First-principles data

When Sb incorporated on the Be sublattice in wurtzite beryllia (q = +3) is calculated with r2SCAN (remark: its structure depends on the supercell's size), the Sb-O bond length (3 nearest O atoms) is 1.87 Å, the k_stretch(Sb–O) for the 3 nearest O atoms is 27.5 eV/Å², the distance between Sb and its 4th closest O neighbour is 1.93 Å, the bond-stretching force constant k between Sb and its 4th closest O atom is 19.2 eV/Å², the distance between Sb and its 5th closest O neighbour is 2.09 Å and the bond-stretching force constant k between Sb and its 5th closest O atom is 4.9 eV/Å².